Computed values

According to HSE, monoclinic Ta2Se3 (space group P2_1/m) (uniaxial [100] strain of +1.5%) has a calculated band gap of 0.0 eV. According to HSE, rhombohedral InCuSi2O6 (space group R3) ((0001)-plane biaxial strain: +1%, cell clamped out of plane) has a calculated band gap of 2.1 eV. At the GLLB-SC level, monoclinic C8H18N2O4 (space group C2/m) (P = 1 GPa) shows a calculated band gap of 7.9 eV. According to HSE, trigonal Al2Ga2NP3 (space group P3m1) has a calculated band gap of 0.9 eV. According to HSEsol+SOC, cubic Cu3LaO4 (space group Pm-3n) (P = 12 GPa) has a calculated band gap of 0.0 eV. According to r2SCAN+rVV10, rhombohedral Zn3Hg2S3Te2 (space group R3m) has a calculated band gap of 0.2 eV. At the HSE level, Pb2NbTaO6 (space group P4/mmm) shows a calculated band gap of 0.0 eV. According to WC, monoclinic In5N2Sb3 (space group Cm) has a calculated band gap of 0.0 eV. At the PBEsol0 level, cubic SnPb7Se8 (space group Fm-3m) shows a calculated band gap of 0.8 eV. According to HSE06@PBE, triclinic CaC2 (space group P-1) has a calculated band gap of 2.6 eV. At the HSE06+D3(BJ) level, trigonal Mo3NbS2Se6 (space group P3m1) shows a calculated band gap of 0.0 eV. At the LDA level, Sc4Se3Te3 (space group R-3m) shows a calculated band gap of 0.3 eV. According to HSE, orthorhombic SnSrO3 (space group Imma) (P = 7.5 GPa) has a calculated band gap of 4.0 eV. Experimentally, SnSrO3 (Pnma) at ambient pressure has a band gap of 4.16 eV. According to HSE06+D3(BJ), trigonal Hf3SSeTe4 (space group P3m1) (biaxially strained by +0.8% in the (0001) plane) has a calculated band gap of 0.0 eV. According to HSE, orthorhombic TiBr2Cl (space group Ama2) has a calculated band gap of 0.0 eV. At the HSE level, monoclinic PtBa4SeI2 (space group P2/m) (using the Ba4PtSI2 cell parameters) shows a calculated band gap of 0.0 eV.